{"compound": "ordered InP₀.₇₅As₀.₂₅", "space_group": "R3m, rhombohedral", "system": "(11-20) surface plane, 6.3 Å film", "method": "HSE12", "remark": "doubtful: it includes the strain energy of another functional's geometry", "specific surface energy [J/m2]": 0.71}
{"compound": "ordered PbS₀.₅Se₀.₅", "space_group": "Pmn2₁, orthorhombic", "system": "(100) surface plane, 8.6 Å film", "method": "MACE-MPA-0 (machine-learned potential)", "specific surface energy [J/m2]": 0.21}
{"compound": "V3Rh2Pt", "space_group": "P4/mmm", "system": "(110) surface, 5.7 Å film", "method": "PET-MAD-S 1.6 (machine-learned potential)", "specific surface energy [J/m2]": 2.79}
{"compound": "SrYCuS₃", "space_group": "P2₁/m, monoclinic", "system": "(010) surface plane, 7.7 Å film", "method": "SevenNet-l3i5 (machine-learned potential)", "specific surface energy [J/m2]": 0.73}
{"compound": "In4PAs3", "space_group": "Pmn21", "system": "(100) surface, 8.5 Å film", "method": "HSE", "specific surface energy [J/m2]": 0.57}
{"compound": "Pd8CuSi2", "space_group": "Immm", "system": "(001) surface, 5.7 Å film", "method": "PET-MAD-S 1.6 (machine-learned potential)", "specific surface energy [J/m2]": 1.46}
{"compound": "RhGa₃", "space_group": "P4₂/mnm, tetragonal", "system": "(100) surface plane, 16.2 Å film", "method": "GGA-PBEsol", "specific surface energy [J/m2]": 1.54}
{"compound": "CuSnSbSe₃", "space_group": "P2₁/m, monoclinic", "system": "(010) surface plane, 8.0 Å film", "method": "HSE", "remark": "doubtful: it includes the strain energy of another functional's geometry", "specific surface energy [J/m2]": 0.14}